Q: What does rev-vdW-DF2 give for the TS geometry for migration of atomic sulfur into the CoAl(110) surface terminated by both Al and Co (sulfur at 1.5 atoms/nm², between the lowest-energy surface site and the lowest-energy site 2.15–4.3 Å deep) (remark: the saddle leads to a state with a displaced host atom)?
A: The perpendicular height of sulfur measured from the outermost atoms of the clean surface is -4.10 angstrom, the nearest S–Co separation is 1.94 angstrom, the nearest S–Al separation is 2.04 angstrom and the net charge on sulfur (Bader partitioning) is -1.48 e.

Q: What does rev-vdW-DF2 give for interstitial S beneath the Ni-terminated (100) surface of δ-Ni2Si (axis convention b < a < c, θ(S) = 1.9 nm⁻², preferred site 0–2.15 Å deep) (remark: a host atom moved far off its site)?
A: The perpendicular height of sulfur measured from the outermost atoms of the clean surface is -1.53 angstrom, the nearest S–Ni separation is 2.20 angstrom, the nearest S–Si separation is 2.36 angstrom and the net charge on sulfur (Bader partitioning) is -0.69 e.